DFT results

According to PBEsol ΔSCF on r2SCAN+rVV10 geometries, a surface Ir atom (bonded to 9 Ir, and to N of the adsorbate; 0.2 Å above the adsorbate-free surface's top heavy atom; one of 2 alike) beside intact adsorbed Ti(NMe2)4 on Ir(111) (clean surface) (coverage 0.98 per nm²) (remark: its lab check passed, but had no case like this) has an Ir 4f7/2 core-level binding energy relative to EF (calibrated against one experimental peak) of 60.68 eV and an Ir 4f7/2 core-level shift with respect to the substrate line of -0.12 eV.